Calculated properties

Task: estimate the r²SCAN result for Sr_Ga in rhombohedral ZnInGaO4 (R3m, #160) (ordered structure, -1 charge state).
Answer: on-site force constant of Sr (softest direction) 14.9 eV/Å², on-site force constant of Sr (intermediate direction) 15.2 eV/Å² and on-site force constant of Sr (stiffest direction) 15.2 eV/Å²